With r2SCAN-L, we obtain for Sc2Sb2SeS (P4mm) (remark: doubtful: it includes the strain energy of another functional's geometry) an energy of mixing from ScSbS and ScSbSe in the P4/nmm structure of 9.033 meV/atom.